Simulation summary

| formula | symmetry | case | theory | remark | result | measured |
|---|---|---|---|---|---|---|
| ordered OsGe₀.₂₅Si₀.₇₅ | R3 | -1.5% biaxial strain in the (11-20) plane | GGA-PBE | doubtful | harmonic average of the effective mass of holes over crystal directions 1.302 m_e | - |
| KGeI₂Br | P4/mmm | - | SevenNet-0 (machine-learned potential) | - | atomic volume 38.7 A^3/atom | - |
| TiGeO₄ | F4̄3m | on the lattice of SiGeO4 | MACE-MPA-0 (machine-learned potential) | without LO-TO splitting | ω_max(Γ) 1285 cm⁻¹ | - |
| rock-salt ZnO | - | +1% biaxial strain in the (001) plane, other dimensions held | DFT-LDA | - | theoretical Eg (direct) 2.467 eV | unstrained ZnO (P63mc): band gap 3.2 eV (bulk) |